Q: What does r2SCAN-D4/SMD//B3LYP-D4 give for the aqueous cleavage of the Si-N bond of Si(NH2)3-NHSiF3 (a cluster model of silicon nitride) by HF with H3O⁺ (3 further explicit waters, etchant at 1 mol/L, its parts already together, associative path) (remark: this method missed its lab check)?
A: The Gibbs free energy of the reactant complex relative to the separated reactants at 25 °C is -29.2 kJ/mol, the ΔG for forming the first intermediate, an adduct, from the separate reactants at 25 °C is -69.0 kJ/mol, the G_rel of intermediate 2 (adduct, 25 °C, reference: reactants at infinite separation) is -107.2 kJ/mol, the Gibbs free energy of TS3 (Si-O bond formation) relative to the separated reactants at 25 °C is -81.0 kJ/mol, the Gibbs free energy change for forming the third intermediate (adduct) from the isolated reactants at 25 °C is -99.4 kJ/mol and the ΔG(TS4) vs. separated reactants (4 H transfers, 25 °C) is -99.9 kJ/mol.

Q: What does ωB97M-V/SMD//B3LYP-D4 give for aqueous-phase rupture of the Ge–O linkage in Ge(OH)F2-OSiH3, a cluster mimicking the oxide on SiGe, by the OH⁻ anion (3 additional explicit H₂O, etchant at 1 mol L⁻¹, associative reaction path) (remark: this method missed its lab check)?
A: The Gibbs free energy of the reactant complex relative to the separated reactants at 25 °C is -28.1 kJ/mol, the Gibbs free energy of the first transition state (Ge-O bond formation) relative to the separated reactants at 25 °C is -18.5 kJ/mol, the ΔG for forming the first intermediate, an adduct, from the separate reactants at 25 °C is -25.0 kJ/mol, the Gibbs free energy of TS2 (2 H transfers) relative to the separated reactants at 25 °C is -17.4 kJ/mol, the G_rel of intermediate 2 (adduct, 25 °C, reference: reactants at infinite separation) is -97.6 kJ/mol and the Gibbs free energy of TS3 (Ge-O bond formation) relative to the separated reactants at 25 °C is -71.6 kJ/mol.

Q: What does PBE0-D3(BJ)/SMD//B3LYP-D4 give for the aqueous oxidation of the Ge-Ge bond of GeH(GeH3)(OH)-GeH3 (a cluster model of germanium) by H2SO5 (3 further explicit waters, etchant at 1 mol/L, its parts already together, multistep oxidation) (remark: this method missed its lab check)?
A: The Gibbs free energy of the reactant complex relative to the separated reactants at 25 °C is 4.8 kJ/mol, the ΔG for forming the first intermediate, an adduct, from the separate reactants at 25 °C is 17.9 kJ/mol, the G_rel of intermediate 2 (adduct, 25 °C, reference: reactants at infinite separation) is 20.6 kJ/mol, the Gibbs energy of the third transition state relative to the separated reactants (2 Ge-O bonds form, Ge-Ge breaks and O-O breaks, 25 °C) is 88.9 kJ/mol and the Gibbs free energy of the product complex relative to the separated reactants at 25 °C is -366.8 kJ/mol.

Q: What does r2SCAN-D4/SMD//B3LYP-D4 give for the aqueous oxidation of the Si-H bond of SiH-H on an edge of a ten-atom cage cut from silicon and capped with H, as on a (100) face (a cluster model of silicon) by ClO⁻ (microsolvated by 3 additional H2O, c(etchant) = 1 mol/L, oxidation in multiple steps) (remark: this method missed its lab check)?
A: The Gibbs free energy of the reactant complex relative to the separated reactants at 25 °C is 38.3 kJ/mol, the free energy of the adduct intermediate relative to the isolated reactants at 25 °C is 45.0 kJ/mol, the relative free energy of the second TS (reference: separated reactants), H–O bond forming as the Si–H and O–Cl bonds break, 25 °C is 43.0 kJ/mol and the Gibbs free energy of the product complex relative to the separated reactants at 25 °C is -363.3 kJ/mol.

Task: estimate the ωB97M-V/C-PCM//B3LYP-D4 result for the aqueous cleavage of the Ge-O bond of Ge(GeH3)(OH)2-OGeH3 (a cluster model of germanium's native oxide) by water (associative reaction in pure water with 3 more waters included explicitly) (remark: this method missed its lab check).
Answer: Gibbs free energy of the reactant complex relative to the separated reactants at 25 °C 18.0 kJ/mol, G(TS1) − ΣG(isolated reactants) at 25 °C (Ge–O bond formation and 2 H transfers) 86.5 kJ/mol, free energy of the adduct intermediate relative to the isolated reactants at 25 °C 32.3 kJ/mol and Gibbs free energy of the product complex relative to the separated reactants at 25 °C 22.5 kJ/mol

Q: What does r2SCAN-D4/SMD//B3LYP-D4 give for the aqueous cleavage of the Si-H bond of SiH(GeH3)(OH)-H (a cluster model of SiGe) by HF (3 further explicit waters, etchant at 1 mol/L, associative path) (remark: this method missed its lab check)?
A: The Gibbs free energy of the reactant complex relative to the separated reactants at 25 °C is 18.2 kJ/mol, the free energy of the adduct intermediate relative to the isolated reactants at 25 °C is 49.5 kJ/mol, the ΔG(TS2, Si–H cleavage + H transfer) vs. separated reactants at 25 °C is 49.3 kJ/mol and the Gibbs free energy of the product complex relative to the separated reactants at 25 °C is -73.7 kJ/mol.

Task: estimate the LC-ωPBE-D3(BJ)/SMD//B3LYP-D4 result for the aqueous cleavage of the Ge-O bond of Ge(GeH3)2(OH)-OGeH3 (a cluster model of germanium's native oxide) by acid hydrolysis with H3O⁺ (3 further explicit waters, etchant at 1 mol/L, associative path) (remark: this method missed its lab check).
Answer: Gibbs free energy of the reactant complex relative to the separated reactants at 25 °C 16.5 kJ/mol, Gibbs free energy of the first transition state (Ge-O bond formation) relative to the separated reactants at 25 °C 36.3 kJ/mol, free energy of the adduct intermediate relative to the isolated reactants at 25 °C 34.7 kJ/mol, Gibbs free energy ΔG at 25 °C of the second transition state, in which the Ge–O bond breaks and H is transferred, referenced to infinitely separated reactants 31.4 kJ/mol and Gibbs free energy of the product complex relative to the separated reactants at 25 °C 22.1 kJ/mol

Q: What does r2SCAN-D4/SMD//B3LYP-D4 give for Ta–N bond cleavage in TaO(OH)2-NHTaO(OH)2 (a cluster model of an oxidized tantalum nitride surface) by H3PO4 in aqueous solution (explicit solvation by 3 further H2O, 1 mol dm⁻³ etchant, mechanism in which the metal first coordinates the new ligand) (remark: this method missed its lab check; includes the metal's uptake of water; the metal may hold too few waters; forms with a further bridge, which can be much lower, were left out)?
A: The Gibbs free energy of the reactant complex relative to the separated reactants at 25 °C is -109.8 kJ/mol, the Gibbs free energy of the first transition state (Ta-O bond formation) relative to the separated reactants at 25 °C is -99.8 kJ/mol, the G(first intermediate) − G(separated reactants) at 25 °C (intermediate with the bond intact and a new non-water group on the metal) is -144.8 kJ/mol, the G_rel(TS2) at 25 °C (Ta–O bond making, isolated reactants = 0) is -121.6 kJ/mol, the free energy of intermediate 2, with the bond unbroken and a new non-aqua ligand on the metal centre, relative to the isolated reactants at 25 °C is -150.6 kJ/mol and the Gibbs free energy of the product complex relative to the separated reactants at 25 °C is -189.8 kJ/mol.

Task: estimate the PBE0-D3(BJ)/SMD//B3LYP-D4 result for the aqueous cleavage of the Si-Si bond of Si(NH2)3-SiH3 (a cluster model of silicon-rich nitride) by water (3 further explicit waters, in pure water, associative path) (remark: this method missed its lab check).
Answer: Gibbs free energy of the reactant complex relative to the separated reactants at 25 °C 3.9 kJ/mol, activation free energy ΔG‡ from the isolated reactants to TS1 at 25 °C (H transfer with formation of the Si-O bond) 70.2 kJ/mol, ΔG for forming the first intermediate, an adduct, from the separate reactants at 25 °C -9.9 kJ/mol, ΔG(separated reactants → TS2) for Si–Si bond cleavage at 25 °C 40.2 kJ/mol, G(INT2) − G(separated reactants) at 25 °C (bond broken, new group on the center) 16.3 kJ/mol and ΔG(TS3, H transfer) vs. separated reactants at 25 °C 23.0 kJ/mol

Q: What does PBE0-D3(BJ)/SMD//B3LYP-D4 give for the aqueous cleavage of the Si-O bond of SiH(SiH3)2-OH (a cluster model of silicon) by water (helped by H3PO4) (3 additional explicit H₂O, etchant at 1 mol L⁻¹, associative reaction path) (remark: this method missed its lab check)?
A: The Gibbs free energy of the reactant complex relative to the separated reactants at 25 °C is 5.1 kJ/mol, the activation free energy ΔG‡ from the isolated reactants to TS1 at 25 °C (H transfer with formation of the Si-O bond) is 63.2 kJ/mol, the free energy of the adduct intermediate relative to the isolated reactants at 25 °C is 60.7 kJ/mol and the Gibbs free energy of the product complex relative to the separated reactants at 25 °C is 14.2 kJ/mol.

Q: What does ωB97M-V/C-PCM//B3LYP-D4 give for the F⁻-assisted reaction SiF3-OSi(OH)3 + H2O (aq, Si-O cleavage, SiO2 cluster model) (3 additional explicit H₂O, etchant at 1 mol L⁻¹, associative reaction path) (remark: this method missed its lab check)?
A: The Gibbs free energy of the reactant complex relative to the separated reactants at 25 °C is -2.6 kJ/mol, the ΔG for forming the first intermediate, an adduct, from the separate reactants at 25 °C is -31.0 kJ/mol, the G_rel(TS2) at 25 °C (Si–O bond making, isolated reactants = 0) is -2.9 kJ/mol, the G_rel of intermediate 2 (adduct, 25 °C, reference: reactants at infinite separation) is -11.7 kJ/mol, the ΔG(TS3, H transfer) vs. separated reactants at 25 °C is 13.6 kJ/mol and the Gibbs free energy change for forming the third intermediate (adduct) from the isolated reactants at 25 °C is 9.1 kJ/mol.

Q: What does ωB97M-V/C-PCM//B3LYP-D4 give for aqueous Ti-O scission with HCl as the etching species (TiF3-OTi(OH)3 cluster for TiO2) (with 3 extra waters treated explicitly, 1 mol L⁻¹ preassembled etchant, metal first coordinates the incoming group) (remark: this method missed its lab check; includes the metal's uptake of water; the metal may hold too few waters; forms with a further bridge, which can be much lower, were left out)?
A: The Gibbs free energy of the reactant complex relative to the separated reactants at 25 °C is -64.3 kJ/mol, the Gibbs free energy of the first transition state (Ti-Cl bond formation) relative to the separated reactants at 25 °C is -49.2 kJ/mol, the G(first intermediate) − G(separated reactants) at 25 °C (intermediate with the bond intact and a new non-water group on the metal) is -78.4 kJ/mol, the ΔG of TS2 vs. separated reactants (H transfer, 25 °C) is -18.7 kJ/mol and the Gibbs free energy change from the isolated reactants to transition state 3 (titanium–oxygen bond scission) at 25 °C is -13.5 kJ/mol.

Q: What does PBE0-D3(BJ)/SMD//B3LYP-D4 give for the aqueous reaction SiH(OH)2-NHSiH3 + H2PO4⁻ (Si–N scission, SiN_x cluster model) (3 additional explicit H₂O, etchant at 1 mol L⁻¹, associative reaction path) (remark: this method missed its lab check)?
A: The Gibbs free energy of the reactant complex relative to the separated reactants at 25 °C is -2.2 kJ/mol, the Gibbs free energy of the first transition state (Si-O bond formation) relative to the separated reactants at 25 °C is 55.8 kJ/mol, the free energy of the adduct intermediate relative to the isolated reactants at 25 °C is 5.1 kJ/mol and the Gibbs free energy of the product complex relative to the separated reactants at 25 °C is -30.6 kJ/mol.

Q: What does PBE0-D3(BJ)/SMD//B3LYP-D4 give for the aqueous HF + H3O⁺ etch step on an oxidized Hf nitride surface (cluster Hf(OH)3-NH2, Hf-N bond broken) (with 3 extra waters treated explicitly, 1 mol L⁻¹ preassembled etchant, metal first coordinates the incoming group) (remark: this method missed its lab check; includes the metal's uptake of water; the metal may hold too few waters)?
A: The Gibbs free energy of the reactant complex relative to the separated reactants at 25 °C is -154.9 kJ/mol, the Gibbs free energy of the first transition state (Hf-F bond formation) relative to the separated reactants at 25 °C is -111.0 kJ/mol, the Gibbs free energy change from the separated reactants to the bond-intact intermediate bearing a new non-water ligand on the metal center at 25 °C is -181.4 kJ/mol, the free energy of the second transition state (Hf–N bond breaking) relative to the isolated reactants at 25 °C is -136.1 kJ/mol and the Gibbs free energy of the product complex relative to the separated reactants at 25 °C is -193.8 kJ/mol.

Q: What does PBE0-D3(BJ)/SMD//B3LYP-D4 give for the aqueous oxidation of the Si-Ge bond of Si(OH)3-Ge(GeH3)3 (a cluster model of SiGe) by peracetic acid (3 further explicit waters, etchant at 1 mol/L, multistep oxidation) (remark: this method missed its lab check)?
A: The Gibbs free energy of the reactant complex relative to the separated reactants at 25 °C is 11.7 kJ/mol, the activation free energy ΔG‡ from the isolated reactants to TS1 at 25 °C (H transfer with formation of the Si-O bond) is 67.0 kJ/mol, the ΔG for forming the first intermediate, an adduct, from the separate reactants at 25 °C is 63.8 kJ/mol, the G_rel of intermediate 2 (adduct, 25 °C, reference: reactants at infinite separation) is 39.1 kJ/mol, the G_rel(TS3) referenced to separated reactants, Ge-O bond making, Si-Ge and O-O bond breaking plus H transfer, 25 °C is 57.4 kJ/mol and the Gibbs free energy of the product complex relative to the separated reactants at 25 °C is -433.7 kJ/mol.

Q: What does LC-ωPBE-D3(BJ)/SMD//B3LYP-D4 give for the aqueous-phase scission of the Si-C linkage by HF in the Si(OH)3-CH3 cluster representing a low-κ SiCOH dielectric (associative path, 1 extra explicit water, 1 M etchant) (remark: this method missed its lab check)?
A: The Gibbs free energy of the reactant complex relative to the separated reactants at 25 °C is 21.1 kJ/mol, the Gibbs free energy of the first transition state (Si-F bond formation) relative to the separated reactants at 25 °C is 168.7 kJ/mol, the free energy of the adduct intermediate relative to the isolated reactants at 25 °C is 148.3 kJ/mol, the ΔG of TS2 vs. separated reactants (Si–C cleavage + H transfer, 25 °C) is 167.0 kJ/mol and the Gibbs free energy of the product complex relative to the separated reactants at 25 °C is -84.9 kJ/mol.

Task: estimate the PBE0-D3(BJ)/SMD//B3LYP-D4 result for aqueous hydrolysis of the silicon–nitrogen bond by H2O in silicon nitride modeled as the SiF3-NHSiH3 cluster (associative reaction in pure water with 6 more waters included explicitly) (remark: this method missed its lab check).
Answer: Gibbs free energy of the reactant complex relative to the separated reactants at 25 °C 22.7 kJ/mol, ΔG for forming the first intermediate, an adduct, from the separate reactants at 25 °C -1.0 kJ/mol, ΔG of TS2 vs. separated reactants (H transfer, 25 °C) 0.7 kJ/mol, G_rel of intermediate 2 (adduct, 25 °C, reference: reactants at infinite separation) -15.9 kJ/mol and Gibbs free energy of the product complex relative to the separated reactants at 25 °C -43.6 kJ/mol

Task: estimate the ωB97M-V/SMD//B3LYP-D4 result for hydrolysis of the Ge–O bond in the GeO2 cluster model Ge(OH)3-OGe(OH)3 by H2O in aqueous solution (associative reaction in pure water with 6 more waters included explicitly) (remark: this method missed its lab check).
Answer: Gibbs free energy of the reactant complex relative to the separated reactants at 25 °C 0.9 kJ/mol, Gibbs free energy of the first transition state (Ge-O bond formation) relative to the separated reactants at 25 °C 16.1 kJ/mol, ΔG for forming the first intermediate, an adduct, from the separate reactants at 25 °C 14.7 kJ/mol, G_rel of intermediate 2 (adduct, 25 °C, reference: reactants at infinite separation) 40.4 kJ/mol, Gibbs free energy change for forming the third intermediate (adduct) from the isolated reactants at 25 °C 24.3 kJ/mol and free energy of the Ge–O bond-breaking transition state TS4 relative to the isolated reactants at 25 °C 26.2 kJ/mol

Q: What does PBE0-D3(BJ)/SMD//B3LYP-D4 give for Ti-O bond breaking by aqueous H2O2 in the Ti(OSiH3)2(OH)-OSiH3 cluster model of Ti silicate without splitting the etchant's O-O bond (explicit solvation by 3 further H2O, 1 mol dm⁻³ etchant, mechanism in which the metal first coordinates the new ligand) (remark: this method missed its lab check; includes the metal's uptake of water; the metal may hold too few waters; forms with a further bridge, which can be much lower, were left out)?
A: The Gibbs free energy of the reactant complex relative to the separated reactants at 25 °C is 24.4 kJ/mol, the Gibbs free energy of the first transition state (Ti-O bond formation) relative to the separated reactants at 25 °C is 37.9 kJ/mol, the G(first intermediate) − G(separated reactants) at 25 °C (intermediate with the bond intact and a new non-water group on the metal) is 27.6 kJ/mol, the Gibbs free energy of TS2 (3 H transfers) relative to the separated reactants at 25 °C is 43.9 kJ/mol, the free energy of intermediate 2, with the bond unbroken and a new non-aqua ligand on the metal centre, relative to the isolated reactants at 25 °C is 3.8 kJ/mol and the Gibbs free energy of TS3 (2 H transfers) relative to the separated reactants at 25 °C is 7.2 kJ/mol.

Task: estimate the PBE0-D3(BJ)/SMD//B3LYP-D4 result for Sc–O bond scission in Sc(OH)F(H2O)-OSc(OH)2(H2O), a molecular model of Sc2O3, via acidic hydrolysis with H3O⁺ in water (3 extra explicit H2O, [etchant] = 1 M, hydrolysis pathway) (remark: this method missed its lab check; includes the metal's uptake of water; the metal may hold too few waters; forms with a further bridge, which can be much lower, were left out).
Answer: Gibbs free energy of the reactant complex relative to the separated reactants at 25 °C -103.0 kJ/mol, transition-state Gibbs energy with respect to the separated reactants (Sc–O scission, 25 °C) -64.5 kJ/mol and Gibbs free energy of the product complex relative to the separated reactants at 25 °C -77.3 kJ/mol

Task: estimate the DLPNO-CCSD(T)/CBS//B3LYP-D4 plus ωB97M-V/SMD solvation result for the aqueous cleavage of the Ge-H bond of GeH3-H by HF2⁻ with NH4⁺ (adduct-free direct pathway, 1 M etchant as a preformed complex, 3 added explicit waters) (remark: this method missed its lab check).
Answer: Gibbs free energy of the reactant complex relative to the separated reactants at 25 °C 30.0 kJ/mol, Gibbs energy of activation Δ‡G from separated reactants (germanium–fluorine bond formation, germanium–hydrogen bond cleavage and hydrogen transfer, T = 25 °C) 144.1 kJ/mol and Gibbs free energy of the product complex relative to the separated reactants at 25 °C 27.8 kJ/mol

Task: estimate the ωB97M-V/SMD//B3LYP-D4 result for aqueous Zn-S scission with H3PO4 as the etching species (Zn(OH)(H2O)2-SH cluster for ZnS) (explicit solvation by 3 further H2O, 1 mol dm⁻³ etchant, mechanism in which the metal first coordinates the new ligand) (remark: this method missed its lab check; includes the metal's uptake of water; the metal may hold too few waters).
Answer: Gibbs free energy of the reactant complex relative to the separated reactants at 25 °C -36.5 kJ/mol, Gibbs free energy of the first transition state (Zn-O bond formation) relative to the separated reactants at 25 °C -24.4 kJ/mol, Gibbs free energy change from the separated reactants to the bond-intact intermediate bearing a new non-water ligand on the metal center at 25 °C -55.7 kJ/mol, free energy of the second transition state (Zn–S bond breaking) relative to the isolated reactants at 25 °C -0.2 kJ/mol and Gibbs free energy of the product complex relative to the separated reactants at 25 °C -14.8 kJ/mol

Q: What does LC-ωPBE-D3(BJ)/SMD//B3LYP-D4 give for the aqueous cleavage of the Si-Si bond of Si(OH)3-SiH2SiH3 (a cluster model of silicon) by HF (3 further explicit waters, etchant at 1 mol/L, associative path) (remark: this method missed its lab check)?
A: The Gibbs free energy of the reactant complex relative to the separated reactants at 25 °C is 19.3 kJ/mol, the Gibbs free energy of the first transition state (Si-F bond formation) relative to the separated reactants at 25 °C is 53.3 kJ/mol, the ΔG for forming the first intermediate, an adduct, from the separate reactants at 25 °C is 38.6 kJ/mol, the ΔG(separated reactants → TS2) for Si–Si bond cleavage at 25 °C is 84.9 kJ/mol, the G(INT2) − G(separated reactants) at 25 °C (bond broken, new group on the center) is 66.8 kJ/mol and the Gibbs free energy of TS3 (2 H transfers) relative to the separated reactants at 25 °C is 65.3 kJ/mol.

Q: What does PBE0-D3(BJ)/SMD//B3LYP-D4 give for H3PO4-promoted hydrolysis of the Si-O linkage of Si(OH)3-OH in water (3 additional explicit H₂O, etchant at 1 mol L⁻¹, associative reaction path) (remark: this method missed its lab check)?
A: The Gibbs free energy of the reactant complex relative to the separated reactants at 25 °C is 6.1 kJ/mol.

Q: What does ωB97M-V/SMD//B3LYP-D4 give for the aqueous cleavage of the Si-O bond of Si(CH3)2-O in the ring Si(CH3)2O(SiH2O)3 (a cluster model of a low-k organosilicate) by F⁻ (3 additional explicit H₂O, etchant at 1 mol L⁻¹, associative reaction path) (remark: this method missed its lab check)?
A: The Gibbs free energy of the reactant complex relative to the separated reactants at 25 °C is 41.8 kJ/mol, the Gibbs free energy of the first transition state (Si-F bond formation) relative to the separated reactants at 25 °C is 62.2 kJ/mol, the free energy of the adduct intermediate relative to the isolated reactants at 25 °C is 58.7 kJ/mol, the free energy of the second transition state (Si–O bond breaking) relative to the isolated reactants at 25 °C is 78.4 kJ/mol and the Gibbs free energy of the product complex relative to the separated reactants at 25 °C is 55.5 kJ/mol.

Task: estimate the PBE0-D3(BJ)/SMD//B3LYP-D4 result for the aqueous cleavage of the Si-O bond of Si(OH)2-O in the ring Si(OH)2O(SiH2O)3 (a cluster model of SiO2) by water (helped by NH3) (3 further explicit waters, etchant at 1 mol/L, associative path) (remark: this method missed its lab check).
Answer: Gibbs free energy of the reactant complex relative to the separated reactants at 25 °C 3.3 kJ/mol, activation free energy ΔG‡ from the isolated reactants to TS1 at 25 °C (H transfer with formation of the Si-O bond) 50.3 kJ/mol, free energy of the adduct intermediate relative to the isolated reactants at 25 °C 39.8 kJ/mol, free energy of the second transition state (Si–O bond breaking) relative to the isolated reactants at 25 °C 63.4 kJ/mol and Gibbs free energy of the product complex relative to the separated reactants at 25 °C 2.2 kJ/mol

Q: What does LC-ωPBE-D3(BJ)/SMD//B3LYP-D4 give for NH3-promoted Si–N hydrolysis of the silicon nitride model cluster Si(OH)2F-NHSiH3 in water (3 additional explicit H₂O, etchant at 1 mol L⁻¹, associative reaction path) (remark: this method missed its lab check)?
A: The Gibbs free energy of the reactant complex relative to the separated reactants at 25 °C is 5.3 kJ/mol, the activation free energy ΔG‡ from the isolated reactants to TS1 at 25 °C (H transfer with formation of the Si-O bond) is 40.9 kJ/mol, the ΔG for forming the first intermediate, an adduct, from the separate reactants at 25 °C is 10.0 kJ/mol, the ΔG of TS2 vs. separated reactants (H transfer, 25 °C) is 19.8 kJ/mol, the G_rel of intermediate 2 (adduct, 25 °C, reference: reactants at infinite separation) is 5.3 kJ/mol and the Gibbs free energy change from the isolated reactants to transition state 3 (silicon–nitrogen bond scission) at 25 °C is 15.0 kJ/mol.

Task: estimate the LC-ωPBE-D3(BJ)/SMD//B3LYP-D4 result for the aqueous cleavage of the Al-O bond of Al(OH)2(H2O)-OAl(OH)2(H2O) (a cluster model of Al2O3) by H2SO4 (3 further explicit waters, etchant at 1 mol/L, its parts already together, a path on which the metal first binds the new group) (remark: this method missed its lab check; includes the metal's uptake of water; the metal may hold too few waters; forms with a further bridge, which can be much lower, were left out).
Answer: Gibbs free energy of the reactant complex relative to the separated reactants at 25 °C -85.5 kJ/mol, activation free energy ΔG‡ from the isolated reactants to TS1 at 25 °C (H transfer with formation of the Al-O bond) -58.1 kJ/mol and Gibbs free energy of the product complex relative to the separated reactants at 25 °C -88.4 kJ/mol

Q: What does LC-ωPBE-D3(BJ)/SMD//B3LYP-D4 give for the aqueous oxidation of the Si-Ge bond of Si(OH)2-Ge on an edge of a ten-atom cage cut from silicon and capped with H, as on a (100) face, with Si elsewhere (a cluster model of SiGe) by peracetic acid (microsolvated by 3 additional H2O, c(etchant) = 1 mol/L, oxidation in multiple steps) (remark: this method missed its lab check)?
A: The Gibbs free energy of the reactant complex relative to the separated reactants at 25 °C is 8.6 kJ/mol, the activation free energy ΔG‡ from the isolated reactants to TS1 at 25 °C (H transfer with formation of the Si-O bond) is 72.9 kJ/mol, the free energy of the adduct intermediate relative to the isolated reactants at 25 °C is 73.5 kJ/mol, the G(TS2) − G(separated reactants) at 25 °C (TS2: Ge–O formation, Si–Ge and O–O cleavage) is 85.7 kJ/mol and the Gibbs free energy of the product complex relative to the separated reactants at 25 °C is -434.4 kJ/mol.

Q: What does LC-ωPBE-D3(BJ)/SMD//B3LYP-D4 give for the Si–N bond-breaking reaction between H3PO4 and Si(OH)3-NH2 (silicon nitride in the cluster approximation) under aqueous conditions (6 additional explicit H₂O, etchant at 1 mol L⁻¹, associative reaction path) (remark: this method missed its lab check)?
A: The Gibbs free energy of the reactant complex relative to the separated reactants at 25 °C is -5.3 kJ/mol, the free energy of the adduct intermediate relative to the isolated reactants at 25 °C is -27.4 kJ/mol, the free energy of the second transition state (Si–N bond breaking) relative to the isolated reactants at 25 °C is 6.2 kJ/mol and the Gibbs free energy of the product complex relative to the separated reactants at 25 °C is -65.0 kJ/mol.

Task: estimate the LC-ωPBE-D3(BJ)/SMD//B3LYP-D4 result for the aqueous cleavage of the Si-N bond of SiCl(OH)2-NHSiH3 (a cluster model of nitride with leftover Cl) by H3PO4 with H3O⁺ (microsolvated by 3 additional H2O, c(preassociated etchant) = 1 mol/L, associative path) (remark: this method missed its lab check).
Answer: Gibbs free energy of the reactant complex relative to the separated reactants at 25 °C 24.0 kJ/mol, Gibbs free energy of the first transition state (Si-O bond formation) relative to the separated reactants at 25 °C 32.6 kJ/mol, free energy of the adduct intermediate relative to the isolated reactants at 25 °C 2.8 kJ/mol, free energy of the second transition state (Si–N bond breaking) relative to the isolated reactants at 25 °C 28.6 kJ/mol and Gibbs free energy of the product complex relative to the separated reactants at 25 °C -34.4 kJ/mol

Q: What does r2SCAN-D4/SMD//B3LYP-D4 give for the neutral aqueous hydrolysis of SiH(SiH3)F-H (a molecular model of silicon) at the Si–H bond (associative reaction in pure water with 3 more waters included explicitly) (remark: this method missed its lab check)?
A: The Gibbs free energy of the reactant complex relative to the separated reactants at 25 °C is 17.7 kJ/mol, the free energy of the adduct intermediate relative to the isolated reactants at 25 °C is 53.1 kJ/mol, the ΔG(TS2, Si–H cleavage + H transfer) vs. separated reactants at 25 °C is 49.7 kJ/mol and the Gibbs free energy of the product complex relative to the separated reactants at 25 °C is -73.2 kJ/mol.